Relaxed structures from a DFT study of B on Si's site near the interface of SiO2 on Si3N4

They can include metastable forms and reference structures, such as a clean host or a free molecule. Learned potentials proposed many of the starting structures, and made any amorphous part.

A periodic cell (BH11N81O75Si96, charge -1), relaxed in HSE06:
264
Lattice="11.3 0 0 0 11.3 0 0.0291 0.0511 25.4063" pbc="T T T"
O 6.307 10.129 0.144
Si 6.835 8.592 0.234
N 1.837 6.437 0.337
Si 3.201 9.703 0.316
O 10.456 10.56 0.33
O 8.994 5.883 0.376
N 10.719 7.844 0.422
Si 9.64 2.261 0.715
O 4.997 5.934 0.849
N 4.186 8.358 0.824
N 1.659 9.241 0.868
O 11.064 2.973 1.02
Si 1.161 2.078 1.091
Si 6.111 4.797 1.087
N 3.768 11.129 1.089
N 8.284 3.087 1.287
Si 3.456 3.892 1.316
Si 5.5 10.89 1.282
Si 10.015 6.602 1.403
N 6.255 1.024 1.614
O 2.554 2.588 1.743
N 5.07 3.51 1.707
N 9.263 0.874 1.838
N 6.626 7.961 1.838
Si 1.541 6.133 1.94
Si 10.621 11.125 1.871
N 11.207 5.511 2.014
Si 7.763 1.587 2.067
N 0.679 0.89 2.208
N 2.73 4.993 2.387
N 7.104 5.272 2.438
Si 5.022 8.402 2.369
Si 1.296 9.178 2.559
Si 5.499 2.156 2.7
Si 8.024 3.882 2.796
N 5.196 10.043 2.806
Si 7.391 6.914 2.946
N 9.146 7.097 2.898
H 10.269 9.058 2.924
N 10.981 9.777 2.856
Si 3.749 11.009 2.877
N 1.463 7.541 3.085
N 7.06 2.536 3.405
Si 10.976 4.614 3.451
H 3.644 6.841 3.452
N 2.373 10.177 3.506
N 4.301 1.257 3.631
N 9.482 3.842 3.734
N 4.392 7.474 3.692
Si 0.706 1.69 3.821
N 0.865 3.421 3.763
Si 2.372 4.236 3.858
H 9.722 1.848 4.076
N 10.463 1.278 4.45
Si 9.648 6.707 4.527
N 6.819 7.365 4.582
N 11.151 5.988 4.653
Si 1.334 6.912 4.715
N 2.393 5.653 4.764
N 1.952 1.131 4.904
N 3.422 3.514 5.007
Si 3.519 1.851 5.094
N 8.435 5.544 5.125
Si 1.885 10.707 5.084
H 7.408 2.451 5.189
Si 5.235 7.192 5.151
Si 9.026 4.006 5.444
N 0.32 10.403 5.674
Si 10.28 0.3 5.773
N 9.255 7.771 5.845
Si 7.778 6.838 5.918
N 8.052 2.7 5.953
Si 3.302 4.975 5.968
N 4.862 5.654 6.025
N 1.848 7.69 6.217
N 3.06 10.133 6.238
H 10.851 4.971 6.342
N 8.916 10.674 6.273
H 5.545 10.654 6.43
N 10.176 4.275 6.642
N 5.055 8.262 6.552
N 4.171 1.52 6.682
Si 3.345 8.512 6.788
Si 9.285 9.075 6.886
Si 4.269 11.119 6.965
N 10.723 0.839 7.317
N 2.284 5.162 7.389
Si 5.789 5.264 7.429
N 6.997 6.547 7.398
Si 0.349 10.629 7.374
Si 7.462 2.481 7.54
N 6.058 3.534 7.652
Si 1.829 6.785 7.739
N 7.685 9.155 7.735
Si 7.973 10.886 7.74
Si 6.318 8.127 7.84
N 6.79 0.861 7.914
N 10.75 9.277 7.951
N 1.624 0.199 8.141
Si 4.67 2.535 8.078
Si 10.251 3.784 8.234
N 0.583 3.147 8.278
N 3.163 7.686 8.326
Si 0.526 1.483 8.405
N 8.921 2.708 8.501
Si 1.954 4.054 8.633
N 4.207 10.836 8.697
N 3.263 3.078 8.88
N 4.906 5.535 8.852
N 0.586 6.945 8.945
Si 5.656 0.363 9.226
N 8.869 11.155 9.183
Si 0.237 8.597 9.294
Si 4.296 7.009 9.432
Si 2.589 10.963 9.427
N 5.615 8.141 9.459
Si 9.404 1.45 9.571
N 10.22 4.851 9.581
H 5.28 4.98 9.611
N 5.089 1.849 9.704
N 1.688 9.543 9.862
N 11.083 1.254 9.966
H 9.363 4.842 10.112
N 1.701 4.818 10.169
Si 0.243 5.733 10.198
N 6.46 10.646 10.294
Si 3.561 2.288 10.409
N 2.404 0.987 10.665
Si 8.045 11.177 10.67
Si 5.867 9.134 10.833
N 10.903 8.677 10.888
N 8.44 1.572 10.972
N 3.859 6.486 11.026
H 8.799 7.036 11.043
Si 2.924 5.016 11.345
Si 0.65 0.85 11.363
Si 1.172 9.205 11.457
N 3.666 3.47 11.706
N 11.167 6.247 11.838
Si 9.975 7.535 11.767
O 7.048 8.744 11.916
N 4.474 9.165 11.907
N 8.703 10.754 12.225
Si 3.764 7.631 12.306
N 0.949 10.669 12.269
N 2.039 8.011 12.393
Si 9.083 1.165 12.482
N 10.788 1.584 12.589
O 2.234 5.416 12.775
O 5.603 4.737 12.918
Si 1.154 6.614 12.929
Si 7.438 9.936 12.994
N 6.089 11.059 13.025
Si 4.527 3.533 13.245
N 9.614 8.167 13.316
Si 4.618 10.233 13.307
H 10.18 8.984 13.513
O 3.272 11.115 13.509
O 5.412 2.242 13.587
O 8.04 1.635 13.661
N 4.661 7.049 13.74
Si 1.711 10.741 13.787
Si 6.51 1.141 13.947
Si 6.018 5.964 13.892
O 7.46 6.76 13.864
Si 0.118 1.875 14.128
O 1.179 3.082 14.196
O 0.84 6.887 14.508
Si 8.412 7.942 14.512
O 0.942 0.567 14.611
O 3.595 3.734 14.602
N 7.57 9.443 14.645
O 1.526 9.424 14.669
N 4.856 9.54 14.891
O 10.25 2.135 15.189
Si 4.526 7.911 15.232
O 6.229 5.16 15.291
Si 2.242 3.294 15.415
O 6.394 0.528 15.459
Si 1.539 8.022 15.454
Si 6.286 10.191 15.633
O 3.058 7.621 15.814
O 9.104 7.752 15.954
O 2.429 1.884 16.244
O 5.642 7.386 16.311
O 1.53 4.374 16.443
Si 6.34 5.954 16.691
Si 10.249 1.984 16.791
O 10.511 5.807 16.836
O 0.837 8.25 16.878
O 8.768 1.531 17.17
Si 9.298 6.791 17.239
O 6.148 9.973 17.245
O 0.104 0.978 17.27
O 7.824 6.092 17.329
Si 1.709 0.907 17.379
Si 0.216 4.67 17.397
O 10.573 3.377 17.494
O 1.973 10.585 17.481
O 5.466 5.083 17.684
Si 1.227 9.262 18.103
O 4.698 2.801 18.456
Si 7.993 1.788 18.555
O 7.295 3.248 18.568
Si 5.848 10.777 18.634
O 6.857 0.7 18.703
O 2.28 1.578 18.735
Si 5.83 3.923 18.736
O 9.651 7.521 18.651
O 11.094 9.693 18.728
O 4.396 0.172 18.784
O 0.606 5.067 18.89
Si 3.832 1.643 19.186
O 2.118 8.429 19.186
Si 9.984 8.843 19.556
O 9.065 1.519 19.72
O 8.569 9.571 19.8
O 6.059 9.857 19.951
O 5.833 4.721 20.125
O 3.857 6.592 20.166
Si 0.76 4.981 20.501
Si 2.526 7.485 20.47
O 3.886 2.075 20.731
O 1.865 3.83 20.734
O 1.324 6.463 20.872
Si 7.388 9.862 20.89
Si 4.875 5.656 21.041
O 10.622 8.727 21.049
Si 9.025 0.998 21.254
O 10.663 4.579 21.268
O 7.704 0.052 21.502
Si 3.152 3.274 21.546
O 10.275 11.335 21.576
O 2.895 8.453 21.72
O 4.075 4.549 21.882
O 5.798 6.596 21.94
O 9.089 2.394 22.06
O 7.26 8.753 22.058
Si 10.86 9.937 22.141
O 1.135 10.245 22.354
Si 10.106 3.602 22.486
O 2.713 2.592 22.903
Si 6.78 7.428 22.901
Si 2.189 9.179 22.974
O 0.092 2.879 23.08
O 8.063 6.515 23.299
O 10.12 9.465 23.491
O 9.288 4.357 23.664
Si 1.512 3.193 23.794
O 1.556 4.837 23.846
O 1.237 8.156 23.781
O 3.575 6.445 24.09
O 3.217 9.805 24.07
Si 8.308 5.377 24.44
N 6.041 7.759 24.404
H 9.591 1.838 24.742
B 2.549 5.526 24.682
O 1.527 2.027 24.948
O 6.905 4.771 25.025
Si 4.612 7.104 25.139
Si 9.943 9.232 25.081
O 3.25 4.355 25.223
O 8.415 8.833 25.316
Si 1.092 7.919 25.366

A periodic cell (BH22N162O150Si193, charge +1), relaxed in HSE06:
528
Lattice="11.3 11.3 0 -11.3 11.3 0 0.0291 0.0511 25.4063" pbc="T T T"
O -5.018 10.139 0.142
O 6.283 10.131 0.139
Si -4.45 8.62 0.242
Si 6.85 8.614 0.229
N 1.741 6.527 0.312
Si -8.099 9.702 0.322
Si 3.213 9.735 0.306
O -0.843 10.605 0.329
O 10.466 10.571 0.337
O -6.717 14.392 0.268
O -2.314 5.924 0.363
N -0.599 7.891 0.425
O -2.297 17.191 0.36
N 1.777 17.761 0.357
N -0.602 19.161 0.415
Si -1.689 2.218 0.685
O 4.924 5.812 0.734
Si -1.695 13.573 0.697
N 4.155 8.338 0.825
N -7.122 8.351 0.832
O 4.981 17.218 0.808
O -0.212 2.869 0.903
N 1.66 9.313 0.865
O -0.244 14.257 0.949
N 1.655 20.555 0.883
Si -5.123 16.119 1.033
Si 1.122 1.928 1.096
Si 3.34 3.828 1.082
N -7.548 11.123 1.104
N 3.781 11.14 1.091
Si 1.131 13.333 1.06
Si 6.112 16.098 1.096
N -2.994 3.088 1.297
Si -5.818 10.888 1.288
Si 5.507 10.911 1.288
N -3.043 14.41 1.299
Si 3.466 15.127 1.336
Si -1.307 6.633 1.407
Si -1.297 17.913 1.406
N -5.053 12.319 1.626
N 6.263 12.336 1.625
N -6.194 14.773 1.632
O 2.492 2.569 1.663
O 2.538 13.84 1.68
N 5.077 14.811 1.734
N 6.599 7.934 1.804
N -4.676 7.958 1.828
N -2.06 12.193 1.832
N 9.245 12.154 1.834
Si 1.489 6.144 1.937
Si -0.702 11.142 1.886
Si 10.584 11.092 1.904
N -0.114 5.502 1.981
N -0.111 16.807 2.009
Si 1.513 17.426 1.978
Si -3.55 12.905 2.074
Si 7.766 12.897 2.089
N 2.721 4.967 2.202
N 0.658 12.188 2.21
N 0.653 0.829 2.26
N 2.701 16.256 2.347
N -4.19 5.279 2.432
Si -6.273 8.396 2.383
Si 5.018 8.415 2.377
N -4.235 16.582 2.434
Si 1.29 9.211 2.563
Si 1.282 20.476 2.582
Si 5.511 13.456 2.729
Si -3.265 3.893 2.804
N -0.332 9.78 2.846
N -6.107 10.038 2.808
N 5.203 10.049 2.797
Si -5.801 13.379 2.752
Si -3.295 15.199 2.82
N -2.153 7.114 2.897
H -1.04 9.063 2.949
Si -7.567 10.978 2.893
Si 3.753 11.019 2.888
N -2.171 18.403 2.887
H -1.051 20.309 2.945
N -0.349 21.035 2.863
Si -3.908 6.92 2.957
N 1.46 7.548 3.04
Si -3.922 18.227 2.955
N 1.461 18.832 3.084
Si -0.323 4.617 3.45
N 7.07 13.849 3.414
N -4.275 13.856 3.416
H 3.601 6.899 3.473
N -8.943 10.165 3.523
N 2.377 10.18 3.506
Si -0.34 15.914 3.461
H 3.618 18.167 3.474
N -7.023 12.529 3.632
N 4.303 12.56 3.635
N 0.881 3.42 3.694
N -1.81 3.847 3.738
Si 2.407 4.217 3.733
N -6.904 7.469 3.692
N 4.394 7.484 3.682
N 0.854 14.72 3.744
N -1.835 15.143 3.74
Si 0.696 12.988 3.827
Si 0.685 1.692 3.851
Si 2.361 15.531 3.856
H -1.595 1.888 4.128
H -1.574 13.192 4.11
N -0.849 12.573 4.438
N -0.857 1.294 4.468
Si -1.646 6.716 4.533
Si -1.663 18.017 4.529
N 2.423 5.646 4.626
N -0.138 5.992 4.625
N -4.484 7.376 4.577
N 6.809 7.387 4.568
N -0.16 17.293 4.642
Si 1.349 6.902 4.685
N 2.395 16.956 4.738
Si 1.329 18.21 4.733
N 3.45 3.515 4.903
N -9.36 12.437 4.907
N 1.952 12.435 4.892
N 3.416 14.817 4.995
N -2.865 5.556 5.103
Si -9.428 10.708 5.109
Si 1.883 10.711 5.096
Si -7.798 13.155 5.1
Si 3.514 13.155 5.107
N -2.892 16.856 5.092
Si -6.065 7.195 5.163
Si 5.23 7.203 5.155
H -3.901 13.76 5.215
H 7.405 13.768 5.208
Si -2.276 4.023 5.459
Si -2.29 15.329 5.466
N 0.316 10.408 5.665
N 0.305 21.711 5.677
N -2.039 7.775 5.841
Si -1.028 11.603 5.775
Si 10.264 11.607 5.794
N -2.053 19.075 5.84
Si 3.291 4.974 5.889
Si -3.52 6.848 5.917
Si -3.534 18.151 5.914
N 4.848 5.656 5.992
N -3.247 14.011 5.961
N 8.056 14.015 5.961
Si 3.298 16.282 5.963
N 4.859 16.955 6.016
N 1.874 7.664 6.169
N -8.241 10.137 6.237
N 3.059 10.133 6.234
N 1.846 18.991 6.214
N -2.389 10.677 6.266
N 8.905 10.674 6.277
H -0.453 4.999 6.372
H -5.764 10.673 6.411
H 5.54 10.661 6.417
H -0.491 16.335 6.384
N -6.246 8.269 6.548
N 5.055 8.269 6.544
N -1.132 4.303 6.653
N -7.139 12.837 6.668
N 4.167 12.824 6.679
N -1.16 15.63 6.668
Si -7.954 8.517 6.796
Si 3.348 8.512 6.781
Si -2.012 9.082 6.889
Si -2.018 20.378 6.896
Si -7.035 11.131 6.965
Si 4.27 11.123 6.968
N -0.585 0.843 7.329
N 2.267 5.142 7.309
N -0.576 12.149 7.308
N -4.306 6.549 7.387
Si 0.346 10.638 7.374
N 2.277 16.465 7.374
Si -5.533 16.567 7.416
Si 5.786 16.564 7.429
N -4.322 17.849 7.381
Si 0.337 21.932 7.387
Si -3.84 13.787 7.554
Si 7.461 13.784 7.552
N -5.248 14.842 7.637
N 6.055 14.836 7.646
Si 1.828 6.769 7.708
N -3.615 9.156 7.726
N 7.682 9.152 7.736
Si -3.331 10.891 7.74
Si 1.826 18.086 7.746
Si -4.98 8.129 7.845
Si 6.313 8.131 7.848
Si 7.967 10.888 7.753
N -0.545 9.28 7.939
N -4.516 12.167 7.906
N 6.786 12.164 7.912
N -0.554 20.572 7.95
N -9.68 11.501 8.136
N 1.624 11.508 8.132
Si -6.629 13.843 8.078
Si 4.668 13.84 8.084
Si -1.053 3.788 8.243
N 0.581 3.15 8.264
N 3.155 7.673 8.302
N 0.575 14.459 8.261
Si -1.058 15.098 8.252
N 3.162 18.987 8.323
Si 0.525 1.488 8.417
Si 0.524 12.794 8.403
N -2.378 2.709 8.504
N -2.38 14.012 8.503
Si 1.956 4.059 8.601
Si 1.949 15.359 8.631
N -7.096 10.845 8.689
N 4.206 10.838 8.692
N 4.883 5.541 8.834
N 4.901 16.838 8.846
N 0.581 6.939 8.906
N -8.04 14.381 8.864
N 3.257 14.38 8.875
N 0.58 18.244 8.942
N -2.432 11.159 9.175
N 8.867 11.157 9.188
Si -5.645 11.667 9.227
Si 5.653 11.666 9.232
Si 0.244 8.593 9.281
Si 0.234 19.897 9.301
Si 4.286 7.016 9.432
Si -8.716 10.967 9.428
Si 2.585 10.967 9.424
Si 4.297 18.312 9.437
N -5.684 8.143 9.455
N 5.605 8.148 9.458
N -1.08 4.855 9.583
Si -1.896 12.752 9.575
Si 9.403 12.752 9.581
N -1.084 16.156 9.599
H -6.037 16.284 9.589
H 5.273 16.28 9.605
N -6.213 13.156 9.695
N 5.085 13.153 9.701
N 1.693 9.539 9.849
N 1.685 20.845 9.859
N -0.217 1.262 9.973
N -0.216 12.561 9.959
H -1.915 4.813 10.147
N 1.721 4.843 10.129
Si 0.25 5.739 10.183
H -1.924 16.118 10.157
N 1.706 16.125 10.163
Si 0.245 17.036 10.209
N -4.838 10.645 10.284
N 6.46 10.647 10.294
Si -7.743 13.595 10.403
Si 3.558 13.594 10.411
Si -3.253 11.175 10.668
Si 8.044 11.179 10.679
N -8.899 12.294 10.657
N 2.402 12.29 10.658
Si -5.428 9.134 10.835
Si 5.866 9.138 10.844
N -0.391 8.669 10.871
N -0.395 19.978 10.892
N 3.864 6.496 11.025
H -2.501 7.033 11.027
N -2.862 12.871 10.97
N 8.439 12.875 10.977
N 3.864 17.789 11.027
H -2.5 18.336 11.045
Si 2.929 5.023 11.331
Si 2.928 16.319 11.347
Si 0.647 0.856 11.374
Si 1.174 9.204 11.449
Si 0.649 12.152 11.361
Si 1.175 20.508 11.461
N -7.632 14.777 11.692
N 3.672 14.775 11.703
N -0.126 6.247 11.822
Si -1.325 7.531 11.753
N -0.128 17.552 11.843
Si -1.325 18.836 11.772
O -4.243 8.741 11.909
O 7.053 8.748 11.917
N -6.821 9.166 11.902
N 4.477 9.171 11.919
N -2.588 10.752 12.218
N 8.706 10.759 12.23
Si -7.529 7.633 12.31
Si 3.765 7.638 12.313
N -10.346 10.673 12.272
N 0.951 10.668 12.259
N 2.038 8.011 12.388
N 2.044 19.314 12.393
Si -2.212 12.464 12.479
Si 9.083 12.471 12.489
N -0.512 1.588 12.603
N -0.509 12.887 12.581
O 2.231 5.41 12.759
O 2.238 16.719 12.774
Si 1.155 6.611 12.921
O -5.704 16.048 12.921
O 5.614 16.035 12.932
Si 1.16 17.918 12.933
Si -3.851 9.932 12.99
Si 7.442 9.939 13.002
N -5.198 11.058 13.018
N 6.095 11.062 13.034
Si -6.77 14.833 13.235
Si 4.534 14.835 13.246
N -1.684 8.162 13.304
Si -6.674 10.239 13.299
Si 4.625 10.238 13.326
N -1.685 19.467 13.321
H -1.113 8.976 13.502
O -8.019 11.124 13.496
O 3.27 11.107 13.517
H -1.118 20.283 13.52
O -5.878 13.543 13.564
O 5.409 13.538 13.588
N -6.631 7.053 13.743
O -3.25 12.935 13.659
O 8.042 12.947 13.664
N 4.659 7.061 13.75
Si -9.576 10.745 13.788
Si 1.706 10.738 13.783
Si -5.281 5.96 13.911
O -3.833 6.748 13.89
Si -4.782 12.444 13.937
Si -5.29 17.269 13.9
O -3.845 18.061 13.881
Si 6.514 12.447 13.953
Si 0.113 1.868 14.148
Si 0.124 13.179 14.119
O 1.155 3.09 14.236
O 1.193 14.38 14.177
O 0.848 6.878 14.503
Si -2.876 7.939 14.511
O 0.852 18.192 14.513
Si -2.887 19.244 14.517
O 3.596 3.718 14.591
N -3.72 9.439 14.641
O -10.34 11.872 14.617
O 0.936 11.866 14.606
O 3.602 15.043 14.6
O 1.509 9.421 14.664
N 7.58 9.447 14.651
O 1.545 20.73 14.675
N -6.44 9.549 14.882
N 4.87 9.555 14.918
O -1.058 2.09 15.221
Si -6.764 7.921 15.231
Si 4.529 7.925 15.245
O -1.034 13.456 15.187
O -5.099 5.166 15.324
O -5.096 16.467 15.304
Si 2.254 3.29 15.423
Si 1.538 8.021 15.447
Si 2.248 14.596 15.4
O -4.9 11.834 15.45
O 6.412 11.84 15.469
Si 1.555 19.326 15.455
Si -5.007 10.196 15.616
Si 6.311 10.203 15.65
O 3.058 7.636 15.821
O 3.072 18.926 15.824
O -2.157 7.758 15.945
O -2.193 19.058 15.96
O 2.437 13.186 16.231
O -5.64 7.415 16.313
O 5.639 7.4 16.333
O -8.857 13.185 16.266
O 1.526 15.668 16.432
O 1.576 4.388 16.458
Si -4.95 5.986 16.706
Si -4.964 17.265 16.698
Si -1.021 1.972 16.823
Si -1.041 13.289 16.785
O -0.792 17.107 16.832
O -0.76 5.808 16.86
O 0.837 8.248 16.877
O 0.854 19.55 16.884
Si -1.977 6.8 17.231
O -5.15 9.979 17.229
O -2.524 12.829 17.154
Si -2.004 18.089 17.233
O 0.128 0.958 17.301
O -3.453 6.109 17.32
O 6.229 10.008 17.276
O 0.115 12.284 17.27
O 8.818 12.831 17.277
O -3.477 17.392 17.332
Si 0.256 4.673 17.394
Si -9.568 12.2 17.396
Si 1.72 12.21 17.361
Si 0.215 15.968 17.38
O -0.67 3.372 17.504
O -9.294 10.579 17.512
O 1.987 10.587 17.471
O -0.726 14.676 17.51
O -5.827 16.4 17.713
O 5.49 16.467 17.76
Si 1.231 9.271 18.083
Si 1.253 20.551 18.108
O 4.717 14.114 18.386
Si -3.302 13.081 18.534
O -6.593 14.113 18.487
Si -5.45 10.775 18.613
Si 8.024 13.156 18.631
O -3.991 14.547 18.572
O 7.307 14.602 18.571
O -1.626 7.525 18.653
O -0.193 9.71 18.726
Si 5.917 10.814 18.659
O -4.443 12.001 18.7
O 2.311 12.87 18.719
Si -5.45 15.227 18.739
Si 5.827 15.24 18.735
O -1.653 18.815 18.653
O -6.897 11.475 18.799
O 4.451 11.485 18.761
O 6.917 12.042 18.807
O -9.008 12.883 18.759
O -0.173 20.978 18.754
O 0.66 5.062 18.899
O 0.616 16.379 18.875
Si 3.87 12.953 19.131
O 2.114 8.436 19.188
Si -7.455 12.943 19.194
O 2.131 19.699 19.201
Si -1.304 8.856 19.54
Si -1.289 20.12 19.558
O -2.234 12.797 19.702
O -2.721 9.579 19.79
O 8.623 9.59 19.841
O -5.246 9.835 19.922
O 9.061 13.015 19.86
O 6.12 9.93 20.011
O 3.896 6.631 20.156
O 5.774 15.922 20.191
O -5.453 16.009 20.15
O 3.859 17.838 20.183
Si 0.8 4.987 20.494
Si 2.553 7.509 20.454
Si 0.758 16.256 20.473
Si 2.535 18.745 20.465
O 3.944 13.404 20.679
O 1.852 15.092 20.716
O 1.85 3.797 20.814
O -7.405 13.378 20.755
O 1.391 6.447 20.909
Si -3.922 9.848 20.856
Si 7.46 9.926 20.93
O 1.34 17.719 20.904
Si 4.902 5.682 21.021
O -0.669 8.757 21.046
Si 4.852 16.904 21.078
O -0.641 19.95 21.053
Si -2.327 12.295 21.234
O -0.58 4.607 21.309
Si 9.19 12.316 21.306
O -0.632 15.839 21.255
Si 3.193 3.291 21.545
O -3.629 11.333 21.491
O 10.401 11.268 21.454
Si 3.144 14.533 21.508
O -1.056 11.373 21.607
O 7.853 11.389 21.588
O 2.907 8.47 21.724
O 2.926 19.691 21.735
O 4.054 4.608 21.887
O -5.518 6.54 21.983
O 5.806 6.614 21.956
O -4.048 8.726 22.02
O -2.338 13.715 22.02
O 4.001 15.835 21.957
O 7.293 8.798 22.09
Si -0.449 9.973 22.127
Si -0.386 21.183 22.101
O -1.718 2.282 22.255
O 1.131 10.289 22.348
O -10.118 10.203 22.355
Si -1.25 14.856 22.425
Si -1.027 3.705 22.603
O 2.661 13.759 22.818
Si -4.513 7.419 22.876
Si 6.818 7.453 22.877
Si 2.197 9.235 22.947
Si -9.069 9.143 22.97
O -8.458 13.936 22.97
O -0.02 13.986 22.983
O -3.23 6.514 23.29
O -3.201 17.838 23.277
O 0.381 3.565 23.424
O -1.16 9.483 23.492
O -1.137 20.786 23.477
O -1.961 15.66 23.646
O -2.038 4.352 23.676
Si 1.399 14.239 23.671
O 1.443 15.916 23.749
O 1.266 8.193 23.775
O 1.28 19.415 23.796
Si 1.737 3.021 24.02
O 3.661 17.836 24.023
O 3.567 6.417 24.147
O -8.064 9.783 24.079
O 3.232 9.826 24.062
Si -3.006 5.391 24.444
N -5.214 7.784 24.398
N 6.066 7.763 24.394
Si -2.941 16.693 24.401
Si 2.524 16.796 24.591
H 9.506 13.105 24.713
H -1.803 13.158 24.727
B 2.567 5.831 24.848
O 1.554 1.727 24.949
O 1.475 13.195 24.908
O 2.458 4.351 24.967
O -4.398 4.769 25.033
O -4.357 16.097 24.98
Si -6.611 7.155 25.146
Si -1.37 9.289 25.076
Si -1.356 20.561 25.06
Si 4.677 7.143 25.155
O 3.338 15.531 25.195
O -2.884 8.89 25.327
O 8.415 8.868 25.29
Si 1.044 8.064 25.36
Si 1.059 19.276 25.386
